formula; symmetry; case; method; remark; result
NbCo4Al5; P4/mmm; neutral Nb vacancy, 40-atom cell; HSE06; -; electronic DOS in a window of about ±0.4 eV centered on the Fermi energy 0.245 states/eV per atom
NbPdGe; P-62m; -; PBEsol; -; electronic DOS in a window of about ±0.4 eV centered on the Fermi energy 0.713 states/eV per atom
Ta4W; I4/m; -; PBEsol; -; cell volume per atom 17.2 A^3/atom
breyite (calcium metasilicate); -; Bi-for-Ca substitution (site 1 of 3), sublattice concentration 1/6; r2SCAN; -; substitutional energy 6.92 eV
CaLa3Pt8; R3m; neutral Pt-site vacancy (site 2 of 4), supercell of 48 atoms; r2SCAN; -; "average nearest-neighbor outward relaxation at the defect site -0.039 angstrom; maximum atomic displacement in the host lattice 0.050 angstrom"
La4HfAs5; I4; (100) surface, 18.8 Å film; HSE06; doubtful: it includes the strain energy of another functional's geometry; surface energy γ 0.92 J/m2
Mg2Zr3Pd3; P6_3/mcm; neutral Mg on the Zr site, supercell of 32 atoms; PBEsol; -; electronic DOS in a window of about ±0.4 eV centered on the Fermi energy 0.761 states/eV per atom
Y3Ni2Si2; Immm; (010) surface, 4.1 Å film; r2SCAN; -; electronic DOS in a window of about ±0.2 eV centered on the Fermi energy 0.913 states/eV per atom
Zr3Au3Cu2; P-62m; (10-10) surface, slab thickness = 17.8 Å; SOGGA; -; work function φ 4.47 eV
La6NbO12; R-3; (11-20) surface, slab thickness = 10.2 Å; r2SCAN; -; electronic DOS in a window of about ±0.2 eV centered on the Fermi energy 0.840 states/eV per atom
MgYNi2Si2; P-3m1; (10-10) surface, slab thickness = 17.4 Å; LDA; -; electronic DOS in a window of about ±0.2 eV centered on the Fermi energy 0.590 states/eV per atom
K2NiF4-type barium orthostannate; -; Si-for-Sn substitution, sublattice concentration 1/5; N12; doubtful: it includes the strain energy of another functional's geometry; substitutional energy -2.08 eV
Ru4Pt; P6_3/mmc; Pd-for-Pt substitution, Pd doping level: 25%; v2-sregTM; -; electronic DOS in a window of about ±0.4 eV centered on the Fermi energy 0.962 states/eV per atom
VW2Ge3Si3; I4mm; (110) surface, 9.1 Å film; HSE06; -; computed band-gap energy 0.00 eV
MnAuAg; I4mm; (1 1 0) surface, slab thickness = 4.7 Å; LDA; -; total magnetic moment per atom 1.44 Bohr magnetons per atom
La2Ni; C2/m; (1 1 0) surface, slab thickness = 7.0 Å; PET-OMat-S (machine-learned potential); doubtful: the cells may differ in a second way, such as a distortion that only some of them made, so their differences needn't come from the stated change; surface energy γ 0.57 J/m2
CsCr5S8; C2/m; Cl-for-S substitution (site 1 of 4), Cl doping level: 6.25%; HSE06; not the ground state; "computed largest E_g near the Fermi energy 1.140 eV; computed highest occupied to lowest unoccupied eigenvalue gap 0.134 eV; net μ_spin per cell 31 Bohr magnetons; max. atomic spin moment m_s 3.226 Bohr magnetons"
RbNaPtC6N6; P312; -; LDA; doubtful; hole eff. mass (directional harmonic avg.) 3.809 m0
Pb7S3Se4; Cm; As-for-Se substitution (site 1 of 4), sublattice concentration 1/12; PET-OMAD-S (machine-learned potential); -; substitutional energy 1.21 eV
Fe2CoPtB2; Fmm2; (1 1 0) surface, slab thickness = 7.4 Å; PBEsol; -; total magnetic moment per atom 0.94 Bohr magnetons per atom
stannite-type copper zinc tin sulfide; -; Co-for-Cu substitution, sublattice concentration 1/8; r2SCAN; -; "lattice parameter a 5.427 angstrom; lattice parameter c 10.83 angstrom; mean distance between the dopant and its 4 nearest neighbours 2.281 angstrom; relative change in volume per atom 0.646 %"
tungstenite (tungsten disulphide); P6_3/mmc; Sn-for-S substitution, sublattice concentration 1/16; rev-vdW-DF2; -; substitutional energy 3.38 eV
FeSbSe; P21/c; (010) surface, 12.1 Å film; r2SCAN; -; "average nearest-neighbor distance 2.369 angstrom; film thickness measured between the outermost atomic centers 10.97 angstrom; separation of the closest pair of atoms 2.257 angstrom"
ZrTi2SiO8; Cmmm; -; HSE06; -; computed minimum direct band gap 3.540 eV
Sr3Pt7Au2; C2/m; Ag-for-Au substitution, sublattice concentration 1/6; BEEF-vdW; -; electronic DOS in a window of about ±0.4 eV centered on the Fermi energy 0.508 states/eV per atom
brownmillerite Sr2In2O5; Ima2; S substituting for O (site 1 of 3), 1 in 20; Hartree-Fock; -; "computed largest E_g near the Fermi energy 9.851 eV; computed highest occupied to lowest unoccupied eigenvalue gap 9.851 eV"
Pd5Ag; Cmmm; -; PBEsol; -; cell volume per atom 14.9 A^3/atom
Nb2RhCo2; P4/mbm; Ni-for-Rh substitution, sublattice concentration 1/6; r2SCAN; -; substitutional energy 0.83 eV
Zr2GaSb3; P-4m2; Zn-for-Ga substitution, sublattice concentration 1/4; PET-MAD-S 1.6 (machine-learned potential); -; substitutional energy 0.33 eV
ScIrAu2; P4/mmm; neutral H interstitial, 32-atom cell; PBEsol; -; electronic DOS in a window of about ±0.4 eV centered on the Fermi energy 0.205 states/eV per atom
InSnBr3; R3c; (11-20) surface, slab thickness = 4.0 Å; r2SCAN; -; computed band-gap energy 3.26 eV
InGa3AsSb3; Cm; (010) surface, 13.8 Å film; r2SCAN; -; "average nearest-neighbor distance 2.718 angstrom; film thickness measured between the outermost atomic centers 12.00 angstrom; separation of the closest pair of atoms 2.547 angstrom"